First-principles data

* TiPt6Sb (P4/mmm, No. 123): DFT (r2SCAN) distance between nearest platinum atoms 2.75 Å, shortest Ti–Pt distance 2.75 Å, shortest Pt–Sb distance 2.81 Å
* C26H22N2O10S2 (P-1, No. 2): r2SCAN+rVV10 shortest H–O distance 0.99 Å, shortest H–N distance 1.04 Å, shortest C–H distance 1.08 Å, shortest C–O distance 1.22 Å, distance between nearest carbon atoms 1.35 Å, shortest O–S distance 1.46 Å
* Rb3KAs2O5 (Cm, No. 8): DFT (r2SCAN) shortest As–O distance 1.73 Å, shortest K–O distance 2.68 Å, shortest Rb–O distance 2.74 Å
* YNiPdGe2 (I-4m2, No. 119): DFT (r2SCAN) shortest Ni–Ge distance 2.43 Å, shortest Pd–Ge distance 2.43 Å, shortest Y–Ge distance 3.18 Å
* SrRh4Ge6 (I-42m, No. 121): DFT (r2SCAN) shortest Rh–Ge distance 2.40 Å, shortest Sr–Rh distance 3.14 Å
* CsGeON (Pca2_1, No. 29): DFT (r2SCAN) shortest Ge–O distance 1.74 Å, shortest Ge–N distance 1.86 Å, shortest Cs–O distance 2.83 Å
* Ba9Sb3N2 (P-3m1): r2SCAN+rVV10 shortest Ba–N distance 2.56 Å, shortest Ba–Sb distance 3.84 Å
* Ag4MgO6 (R-3m, No. 166): DFT (r2SCAN) shortest Ag–O distance 2.00 Å, shortest Mg–O distance 2.09 Å
* CuNpTiS4 (Imma, No. 74): DFT (r2SCAN) shortest Cu–S distance 2.31 Å, shortest Ti–S distance 2.45 Å, shortest Np–S distance 2.70 Å
* MnSnVF6 (P-31c, No. 163): r2SCAN+U shortest V–F distance 2.09 Å, shortest Mn–F distance 2.12 Å, shortest Sn–F distance 2.41 Å
* Hf3IrCu2Al3 (P-62m, No. 189): DFT (r2SCAN) shortest Cu–Al distance 2.49 Å, shortest Ir–Al distance 2.59 Å, shortest Hf–Ir distance 2.73 Å
* K3CeBr6 (P2_1/c, No. 14): r2SCAN+U shortest Ce–Br distance 2.91 Å, shortest K–Br distance 3.20 Å